We ran r2SCAN meta-GGA on the C-N interstitial pair in Co (space group Fm$\bar{3}$m, #225) (supercell: 108 sites, separation: 4.32 Å, shared host neighbors: none, Co neighbors: 6 for C, 6 for N) and found that its atomic magnetic moment of carbon is 0.15 Bohr magnetons and its atomic magnetic moment of nitrogen is 0.02 Bohr magnetons.